DFT-LDA predicts that a Te-for-S substitution (next to 2 Cd and 2 Hg) in Cd2HgS4Zn (space group P-4m2, tetragonal) (1 out of 16) has a computed widest gap near the Fermi level of 0.239 eV and a computed gap between filled and empty levels of 0.239 eV.
MGGAC gives PuRu (space group Pm-3m) (remark: doubtful) a magnetic moment of 2.13 μB/atom.